Computed values

r2SCAN predicts that orthorhombic Ni₂IrCu (space group Cmmm, #65) has a nearest neighbours (Ni–Cu) of 2.55 Å and a nearest neighbours (Ni–Ir) of 2.55 Å.
r²SCAN+rVV10 predicts that triclinic C₂₂H₁₂N₂O₂S (space group P1̄, #2) has a nearest neighbours (C–H) of 1.08 Å, a nearest neighbours (C–N) of 1.30 Å, a nearest neighbours (C–C) of 1.37 Å and a nearest neighbours (O–S) of 1.44 Å.
r²SCAN+U gives trigonal MgMnTeO₆ (space group P3̄1c, #163) a Curie Weiss temperature of -17 K.
r2SCAN gives triclinic KPtS₂O₉ (space group P1̄, #2) a site moments (Pt) of -0.10 μB.
r2SCAN predicts that tetragonal Ba₄Zn₃In (space group I4/mmm, #139) has a plasma frequency of 3.62 eV, a rms Fermi velocity of 5.10 ×10⁵ m/s, a resistivity times mean free path of 20.3 ×10⁻¹⁶ Ω m², a lowest plasma frequency of 3.49 eV, a highest plasma frequency of 3.68 eV and a resistivity times mean free path along best axis of 19.5 ×10⁻¹⁶ Ω m².
r2SCAN predicts that monoclinic MnAg₂Au₆ (space group C2/m, #12) has a nearest neighbours (Au–Au) of 2.85 Å, a nearest neighbours (Mn–Au) of 2.86 Å and a nearest neighbours (Ag–Ag) of 2.89 Å.
r²SCAN+U gives orthorhombic ZnNiFeO(PO₄)₂ (space group Pnma, #62) a net moment of 0.0 μB/atom.
r²SCAN+U gives tetragonal BaMg₃₀MnO₃₂ (space group P4/mmm, #123) a calculated band gap of 3.2 eV.
r2SCAN gives cubic La₃YN₄ (space group Pm3̄m, #221) a distance to the next valence band of 0.00 eV.
r²SCAN+rVV10 gives triclinic MnGa₂Te₃S (space group P1, #1) a hole mass (at 6° from [011]) of 0.50 m_e, a hole mass (at 15° from [11−1]) of 3.2 m_e and a hole mass (at 17° from the normal to the bc plane) of 20 m_e.
r2SCAN predicts that orthorhombic ZnPdPt₂O₆ (space group Cmmm, #65) has a mean Bader charge (Zn) of 1.37 e, a mean Bader charge (Pd) of 0.96 e, a mean Bader charge (Pt) of 1.61 e and a mean Bader charge (O) of -0.92 e.
r2SCAN gives orthorhombic WCrP₂ (space group Imm2, #44) a mean spins with what they induce (Cr) of 1.9 μB.
r²SCAN+rVV10 predicts that Y7PBr12 (space group R-3) has a mean Bader basin volume (Y) of 16.2 Å³, a mean Bader basin volume (P) of 30.9 Å³ and a mean Bader basin volume (Br) of 36.5 Å³.
r2SCAN predicts that BiGaTeO6 (space group P-31c) has a volume of 13 Å³/atom.
r2SCAN predicts that orthorhombic Sc₂ZrNiAg₂Al₃ (space group Amm2, #38) has a mean Bader charge (Sc) of 1.57 e, a mean Bader charge (Zr) of 1.46 e, a mean Bader charge (Ni) of -3.07 e, a mean Bader charge (Ag) of -2.05 e and a mean Bader charge (Al) of 0.85 e.
r²SCAN+rVV10 gives monoclinic C₄H₆FO₆Tb (space group C2/m, #12) an electron mass within layers of 1.3 m_e, an electron density of states mass of 1.9 m_e, an effective density of conduction states at 300 K of 6.7e+19 per cm³, a distance to the next conduction band of 0.13 eV, a hole mass of 9.4 m_e and a hole mass within layers of 9.1 m_e.